Calculated properties

According to RPBE on r2SCAN geometries, Nb impurity in Si2Zr (space group #63) (rich limits from the elemental reference phases or the onset of spontaneous vacancy formation, neglecting secondary compound phases) (remark: not checked against measurements) has an activation energy for interstitial diffusion at equilibrium under Zr-rich conditions, referenced to the most stable site of 3.72 eV and an activation energy for interstitial diffusion at equilibrium under Si-rich conditions, referenced to the most stable site of 5.21 eV.
According to optB86b-vdW on r2SCAN geometries, Na impurity in Mo3Si (space group #223) (rich limits from the elemental reference phases or the onset of spontaneous vacancy formation, neglecting secondary compound phases) (remark: not checked against measurements) has an activation energy for interstitial diffusion at equilibrium under Mo-rich conditions, referenced to the most stable site of 6.53 eV and an activation energy for interstitial diffusion at equilibrium under Si-rich conditions, referenced to the most stable site of 6.94 eV.
According to r²SCAN, Zn impurity in NNb2 (space group #162) (rich limits from the elemental reference phases or the onset of spontaneous vacancy formation, neglecting secondary compound phases) (remark: not checked against measurements) has an activation energy for interstitial diffusion at equilibrium under Nb-rich conditions, referenced to the most stable site of 3.80 eV and an activation energy for interstitial diffusion at equilibrium under N-rich conditions, referenced to the most stable site of 5.38 eV.
At the PBEsol on r2SCAN geometries level, Pd impurity in B2Zr (space group #191) (rich limits from the elemental reference phases or the onset of spontaneous vacancy formation, neglecting secondary compound phases) (remark: not checked against measurements; may not be converged with the cell's size; this route is in doubt) shows an activation energy for interstitial diffusion at equilibrium under Zr-rich conditions, referenced to the most stable site of 8.56 eV and an activation energy for interstitial diffusion at equilibrium under B-rich conditions, referenced to the most stable site of 9.07 eV.
According to optB86b-vdW on r2SCAN geometries, Rh impurity in NNb (space group #187) (rich limits from the elemental reference phases or the onset of spontaneous vacancy formation, neglecting secondary compound phases) (remark: not checked against measurements) has an activation energy for interstitial diffusion at equilibrium under Nb-rich conditions, referenced to the most stable site of 8.31 eV and an activation energy for interstitial diffusion at equilibrium under N-rich conditions, referenced to the most stable site of 10.98 eV.
According to optB86b-vdW on r2SCAN geometries, In impurity in Si2Ta (space group #180) (rich limits from the elemental reference phases or the onset of spontaneous vacancy formation, neglecting secondary compound phases) (remark: not checked against measurements) has an activation energy for interstitial diffusion at equilibrium under Ta-rich conditions, referenced to the most stable site of 6.38 eV and an activation energy for interstitial diffusion at equilibrium under Si-rich conditions, referenced to the most stable site of 5.70 eV.
According to PBEsol on r2SCAN geometries, Re impurity in Ni3Si (space group #221) (rich limits from the elemental reference phases or the onset of spontaneous vacancy formation, neglecting secondary compound phases) (remark: not checked against measurements) has an activation energy for interstitial diffusion at equilibrium under Ni-rich conditions, referenced to the most stable site of 6.07 eV and an activation energy for interstitial diffusion at equilibrium under Si-rich conditions, referenced to the most stable site of 5.40 eV.
At the PBEsol on r2SCAN geometries level, dissolved In in Ta2N (space group P-31m) (rich limits set by the pure elements or spontaneous vacancies, ignoring other compounds) (remark: not checked against measurements) shows an activation energy for interstitial diffusion at equilibrium under Ta-rich conditions, referenced to the most stable site of 7.22 eV and an activation energy for interstitial diffusion at equilibrium under N-rich conditions, referenced to the most stable site of 8.81 eV.